First-principles data

We ran RPBE at r²SCAN's lattice on F in an interstitial position paired with H in an interstitial position in bixbyite In$_{2}$O$_{3}$ (charge 0, C1 symmetry, local vibrational mode: the highest of 6, mainly a stretch of O-H) and found that its harmonic wavenumber ν̃ is 3368 cm-1. We ran HSE06 on F on O's site in HfO2 [Pca21] (charge 0, spin 1/2, on the O site with 3 Hf at a mean 2.10 Å, about C1 symmetry, nucleus: F with 3 Hf at 2.19 to 2.28 Å and 1 O at 2.49 Å, part of the defect, 2.19 Å from the atom with the most spin) (remark: this charge is never the stable one; the electron may be partly the host's own) and found that its Voronoi spin population of the atom is 0.008 electrons. When the reaction Rh(cyclo[CH2CHCHCHCHCH])(EtCp)* → Rh(EtCp)* + cyclo[CH2CHCHCHCHCH]* on Rh(111) is calculated with rev-vdW-DF2 (remark: this method puts whole depositions too far uphill), the ΔE of reaction with adsorbates at infinite separation is -0.46 eV. When F_i in a-In-Ga-Zn-O (In:Ga:Zn = 2:3:1) (-1 charge state, F as fluoride coordinated to one Zn (2.14 Å) and two In (2.20, 2.29 Å)) is calculated with r2SCAN (remark: a learned potential made the glass), the highest harmonic vibrational frequency of the defect atoms (host fixed) is 365 cm-1 and the AIM charge q(F) of that atom is -0.80 e. We ran r2SCAN on an In atom (bonded to 5 O at 2.04 to 2.23 Å) in amorphous oxide with a metal composition of In:Ga:Zn = 3:1:2 (sample 3, generated by quenching, no defect introduced) (remark: such values missed their lab check, which had only other elements; a learned potential made the glass) and found that its C_Q (e²qQ/h) of ¹¹⁵In is 374 MHz and its asymmetry parameter of the nuclear quadrupole interaction is 0.82. When TS3 for Si–N cleavage in Si(NH$_{2}$)$_{3}$-N(SiH$_{3}$)$_{2}$ (Si3N4 cluster model) by NH$_{3}$ in water (3 further explicit waters, etchant at 1 mol/L, associative path; at this point: Si-N breaks and H transfer) is calculated with ωB97M-V/SMD//B3LYP-D4, the WBI(Si–N_leaving) is 0.16, the intrinsic atomic orbital partial charge on the central silicon atom is 1.72 e and the leaving-nitrogen IAO charge is -1.39 e. When an O atom (bonded to 2 In and 2 Zn; 2.95 Å from the defect) at an O vacancy holding one H (charge -1; as H on metal; the missing O was bonded to 2 In, 1 Ga and 1 Zn; nearest metals Ga at 1.7 Å, Zn at 2.6 Å, In at 2.6 Å, In at 3.0 Å and Zn at 3.4 Å) in underdense amorphous InGaZnO$_{4}$ of density 4.75 g/cm³ is calculated with r2SCAN (remark: such values missed their lab check; a learned potential made the glass; it may ionize in a larger cell; metals trap two of the electrons, and in HSE06 such forms are almost never as stable as charge +1; includes a lasting rearrangement of the glass), the C_Q(¹⁷O) is 2.48 MHz and the asymmetry parameter of the nuclear quadrupole interaction is 0.43. We ran r²SCAN+rVV10//rev-vdW-DF2 on the reaction Ru(C2H5)Cp(CO)2* + O* → Ru(CH3CH)Cp(CO)2* + OH* on Ru(0001) (remark: this method puts whole depositions too far uphill) and found that its ΔE of reaction with adsorbates at infinite separation is -0.04 eV. We ran scalar-relativistic PBE0 on a neutral As atom interacting with a neutral W atom in vacuum (lowest-energy electronic solution found, vs. two non-interacting atoms) (remark: not checked against measurements; lacks spin-orbit coupling, which matters here) and found that its energy relative to the separated atoms at R = 1.6 Å is 9.883 eV, its energy relative to the separated atoms at R = 1.8 Å is 0.962 eV, its energy relative to the separated atoms at R = 2 Å is -2.415 eV and its energy relative to the separated atoms at R = 2.2 Å is -3.247 eV. When a polar Pca2_1 Hf$_{0.5}$Zr$_{0.5}$O$_{2}$(001) slab between the B faces of two TiB$_{2}$(0001) electrodes shorted together (8 cation planes thick, ordered alloy, AlB2-type TiB2 strained to fit the film, abrupt single-domain model, polarization counted from cubic fluorite, planes counted from the interface that the polarization points away from) is calculated with r²SCAN+rVV10 (remark: not checked against measurements), the g(E$_{F}$) for cation layer 1 is 0.045 per eV per cation, the g(E$_{F}$) for cation layer 2 is 0.0018 per eV per cation, the g(E$_{F}$) for cation layer 3 is 0.00012 per eV per cation, the g(E$_{F}$) for cation layer 4 is 9.3e-06 per eV per cation, the g(E$_{F}$) for cation layer 5 is 2e-05 per eV per cation and the g(E$_{F}$) for cation layer 6 is 0.00023 per eV per cation. When an O atom (bonded to 1 In and 2 Ga; 3.41 Å from the defect) at interstitial H (charge -1; as a hydroxyl; nearest metals Ga at 2.6 Å, Ga at 2.6 Å, In at 2.8 Å, Ga at 3.1 Å and Ga at 3.1 Å) in amorphous ternary oxide containing indium and gallium in a mole ratio of 1 to 5 is calculated with LAK on r²SCAN geometries (remark: such values missed their lab check; a learned potential made the glass; metals trap two of the electrons, and in HSE06 such forms are almost never as stable as charge +1), the C_Q(¹⁷O) is 4.59 MHz. When SiClN(C(CH3)(NCH3))(CH3) adsorbed on Ru/Si-terminated CsCl-type RuSi(110) is calculated with rev-vdW-DF2, the minimum bond length from adsorbed-species nitrogen to surface silicon is 1.90 Å, the minimum bond length from adsorbed-species silicon to surface ruthenium is 2.34 Å, the nearest-neighbor distance from adsorbate Si to surface Si is 2.78 Å, the d$_{max}$(C-N) within the adsorbate is 1.47 Å, the length of the C–C bond in the adsorbed state is 1.50 Å and the d(N–Si) in the adsorbate is 1.85 Å. We ran RPBE//rev-vdW-DF2 on HCN on Al/Ni-terminated NiAl(110) with 7.5 preadsorbed Al(CH$_{3}$) per nm² (supercell area of 0.94 nm²) (remark: the same calculation in rev-vdW-DF2 missed its lab check on clean surfaces; an adsorbed state may be short-lived) and found that its adsorption energy, with more negative values meaning stronger binding is 0.56 eV and its ΔE$_{ads}$ relative to the clean surface (positive = weaker adsorption) is 0.97 eV. When a surface Zr atom (bonded to 6 O, and to O of the adsorbate; 1.5 Å below the adsorbate-free surface's top heavy atom) beside intact adsorbed acetic acid on hydroxylated monoclinic ZrO2(-111), with 4.5 bridging OH per nm² (coverage 0.75 per nm²) is calculated with r²SCAN on r²SCAN+rVV10 geometries (remark: at best metastable, as a reacted form is lower; a bond of the surface opens), the atoms-in-molecules (AIM) charge on Zr in the ground state is 2.69 e and the Bader atomic charge q(Zr) in the core-hole final state, hole charge counted is 2.75 e. We ran PBE0-D3(BJ)//ωB97X-D3(BJ) on the gas-phase dissociative ionization e⁻ + WF5(NHMe) → WF4(NHMe) + F⁺ + 2 e⁻ (remark: not checked against measurements) and found that its reaction threshold energy from thermochemistry at 0 K is 21.77 eV. When the aqueous oxidation of the Si-Si bond of SiF3-Si(SiH3)3 (a cluster model of silicon) by HO2⁻ (3 further explicit waters, etchant at 1 mol/L, multistep oxidation) is calculated with ωB97M-V/SMD//B3LYP-D4 (remark: this method missed its lab check; no saddle was found, so a constrained structure stands in for it), the G$_{rel}$ of the 1st TS (forming Si–O bond, 25 °C, zero at separated reactants) is 19.7 kJ mol⁻¹. When a surface W atom (bonded to 10 W, and to O of the adsorbate; level with the adsorbate-free surface's top heavy atom; one of 3 alike) beside intact adsorbed HCOOH on bare W(110) slab (adsorbate coverage of 0.88 per nm²) is calculated with PBEsol ΔSCF on r²SCAN+rVV10 geometries (remark: its lab check passed, but had no case like this), the tungsten 4f7/2 electron binding energy below the Fermi level after calibration against a single experimental peak is 31.38 eV and the W 4f7/2 binding energy shift relative to the substrate peak is -0.01 eV. When the reaction Ir(MeCp)(cod)* → Ir(cyclo[CCH2CH2CHCHCH2CH2CH])(MeCp)* + H* on Ir(111) precovered with 1.2 (MeCp) per nm² (1.61 nm² cell, cod: 1,5-cyclooctadiene) is calculated with optB88-vdW//rev-vdW-DF2 (remark: the same calculation in rev-vdW-DF2 missed its lab check on clean surfaces' barriers; the barrier may be too high, as the path starts above the reactants' lowest state; it binds differently on the clean surface; the clean surface's value is doubtful), the transition-state energy relative to that on the clean surface, both referenced to the gas phase is 0.50 eV. We ran HISS on H_i near the interface of Al$_{0.25}$Ga$_{0.75}$N grown pseudomorphically on GaN(0001) (2.7 Å into the GaN from interface 1, the Ga face, (0001), of GaN against Al0.25Ga0.75N, bonded to 1 Ga + 1 N at charge +1, bonded to 3 Ga at charge -1) (remark: one site in one model; the same calculation in HSE06 missed its lab check) and found that its Hubbard U of the defect level, U_eff, with q = 0 as the middle charge state is -1.84 eV. We ran r2SCAN on V_O defect in the interface region of a-ZrO$_{2}$ on a-SiO$_{2}$ (mixed Si/Zr coordination (1 Si, 1 Zr), 0.3 Å inside a-ZrO$_{2}$ from interface 1, E$_{F}$ at the top of the a-ZrO$_{2}$ valence band, μ set by molecular O$_{2}$) (remark: one site in one model; not checked against measurements) and found that its defect formation energy in charge state +1 is 3.84 eV and its defect formation energy in charge state 0 is 5.63 eV. When adsorbed CNH$_{2}$ on Si-terminated tetragonal WSi$_{2}$(112) is calculated with RPBE//rev-vdW-DF2 (remark: the same calculation in rev-vdW-DF2 missed its lab check), the formation energy (gas-phase references: CH$_{4}$, NH$_{3}$, H$_{2}$) is 2.23 eV. We ran r2SCAN on an oxygen vacancy in an O-rich W(110)/a-HfO$_{2}$/W(110) stack (6.2 additional O per nm²) (7.9 angstrom from the electrode's outer atomic plane at interface no. 1, inside non-crystalline HfO$_{2}$, bonding partners 3 Hf, 8.8×10¹³ per square centimetre) (remark: one site in one model; only metastable here; not checked against measurements) and found that its defect formation energy at the electrode Fermi level, referenced to O$_{2}$ molecules is 6.42 eV, its O scavenging energy with the electrode interior taking up this site's O interstitially (negative = energy gain) is 6.49 eV and its relocation energy of oxygen from this site to the nearest interface (negative if favorable) is 2.40 eV. When MoOCl$_{4}$ [P-1, triclinic] is calculated with optB88-vdW//rev-vdW-DF2 (remark: not checked against measurements; has imaginary modes), the enthalpy of formation (from solid Mo and O₂ gas and Cl₂ gas) is -1.31 eV per atom. We ran ωB97M-V//r²SCAN+rVV10 on W(NtBu)2(NMe2)2 adsorbed on α-cristobalite SiO2(101) with 4.9 single silanols per nm² (non-dissociative adsorption, θ = 0.61 nm⁻²) (remark: the same calculation in r2SCAN+rVV10 missed its lab check) and found that its E$_{ad}$ (negative values indicate attraction to the surface) is -1.06 eV.